First-principles data

At the HISS level, a bismuth-on-silicon substitution (Bi_Si) in O5 Si1 W1 [C2/c, monoclinic] (1 in 4) shows a theoretical widest gap near the Fermi level of 2.140 eV, a theoretical gap between filled and empty levels of 1.225 eV, a net spin moment of the cell of 1 μB and a largest spin moment on one atom of 0.232 μB.
According to OFR2, a neutral Hf vacancy (14-fold site) in Hf3InN [Cmcm] (30-atom cell, from the pure elements) (remark: doubtful: it includes the strain energy of another functional's geometry) has a formation energy of 2.62 eV.
At the HSE06 hybrid DFT level, the (100) surface of CaCoSi [P4/nmm] (9.7 Å film) shows a density of states within about 0.2 eV of the Fermi level of 0.533 states/eV per atom.
According to GGA-PBEsol, a neutral nickel antisite on the copper site (Ni_Cu) (14-fold site) in Cu8 Ni4 Y1 [C2/m, monoclinic] (26-atom cell, from the pure elements) has a formation energy of -0.03 eV.